Calculated properties

formula; symmetry; method; bulk modulus [GPa]
orthorhombic La3PtSi3; Imm2, #44; r²SCAN; 75
orthorhombic TiNi2Pt; Cmcm, #63; r²SCAN; 227
NaCl-type radium oxide; -; r²SCAN; 68
hexagonal ScFe3B2; P6/mmm, #191; r²SCAN; 196